## K2TeO2F4 (I4/m, tetragonal)
r2SCAN meta-GGA results
valence-band separation Ev1 − Ev2: 0.00 eV

## Ra2CdMoO6 (Fm-3m, cubic)
r2SCAN meta-GGA results
valence-band separation Ev1 − Ev2: 0.00 eV

## SrLaAgSe3 (P2_1/m, monoclinic)
r2SCAN+rVV10 results
valence-band separation Ev1 − Ev2: 0.24 eV

## CsIn2Sn2Cl7 (Imm2, orthorhombic)
r2SCAN+rVV10 results
valence-band separation Ev1 − Ev2: 0.27 eV

## K2CeSc2S6 (C2/m)
r2SCAN+rVV10 results
valence-band separation Ev1 − Ev2: 0.00 eV

## BaSrCdAs2 (Cmc2_1, orthorhombic)
r2SCAN+rVV10 results
valence-band separation Ev1 − Ev2: 0.04 eV

## Tl2Mg(SeO4)2·6H2O (P2_1/c, monoclinic)
r2SCAN meta-GGA results
valence-band separation Ev1 − Ev2: 0.00 eV

## RbBaHgBi (F-43m)
r2SCAN+rVV10 results
valence-band separation Ev1 − Ev2: 0.40 eV

## CuInHfS3 (Cmcm, orthorhombic)
r2SCAN meta-GGA results
valence-band separation Ev1 − Ev2: 0.05 eV

## Na2WTe4O12 (C2/c, monoclinic)
r2SCAN meta-GGA results
valence-band separation Ev1 − Ev2: 0.00 eV

## NaLiCu2Cl4 (I-42m, tetragonal)
r2SCAN meta-GGA results
valence-band separation Ev1 − Ev2: 0.00 eV

## Tl2LaBiSe4 (P2/m, monoclinic)
r2SCAN+rVV10 results
valence-band separation Ev1 − Ev2: 1.00 eV

## YScWO6 (P-31c, trigonal)
r2SCAN meta-GGA results
valence-band separation Ev1 − Ev2: 0.00 eV

## MgTeO3 (Pnma, orthorhombic)
r2SCAN meta-GGA results
valence-band separation Ev1 − Ev2: 0.00 eV

## Ba2IBrF2 (P4mm, tetragonal)
r2SCAN+rVV10 results
valence-band separation Ev1 − Ev2: 0.00 eV

## β-KSiH3
r2SCAN meta-GGA results
valence-band separation Ev1 − Ev2: 0.00 eV

## NaSrAlH6 (F-43m, cubic)
r2SCAN meta-GGA results
valence-band separation Ev1 − Ev2: 2.21 eV

## KNa2BiBr6 (R3)
r2SCAN+rVV10 results
valence-band separation Ev1 − Ev2: 0.29 eV

## BiBSe3O9 (P2_1/c, monoclinic)
r2SCAN meta-GGA results
valence-band separation Ev1 − Ev2: 0.00 eV

## BeGeAsP (Cc)
r2SCAN meta-GGA results
valence-band separation Ev1 − Ev2: 0.01 eV

## Rb2PbI2Br2 (I4/mmm, tetragonal)
r2SCAN+rVV10 results
valence-band separation Ev1 − Ev2: 0.73 eV

## La2H2TeSe (P-3m1)
r2SCAN meta-GGA results
valence-band separation Ev1 − Ev2: 0.00 eV

## Tl4Ce3S8 (R-3m, rhombohedral)
r2SCAN+rVV10 results
valence-band separation Ev1 − Ev2: 0.64 eV

## LiAlB14 (Imma, orthorhombic)
r2SCAN meta-GGA results
valence-band separation Ev1 − Ev2: 0.01 eV